Calculated properties

crystal, symmetry, system, functional, remark, formation energy [eV]
Hf3Rh2PdAl3, P31m, "neutral Al-on-Rh antisite, 27-atom cell, from the pure elements", PET-OMat-S (machine-learned potential), -, 1.39
Ga1 Mn1 Pd2, No. 123, "neutral Pd on the Mn site, 32-atom cell, from the pure elements", BEEF-vdW, doubtful: it includes the strain energy of another functional's geometry, -0.51
As3 In8 P4 Sb1, No. 156, "neutral In on the P site (site 4 of 4), 48-atom cell, from the pure elements", N12, doubtful: it includes the strain energy of another functional's geometry, 2.15
Cu1 Ni4 Zr1, No. 216, "neutral Ni-site vacancy, 24-atom cell, from the pure elements", HSE06 hybrid DFT, doubtful: it includes the strain energy of another functional's geometry, 1.54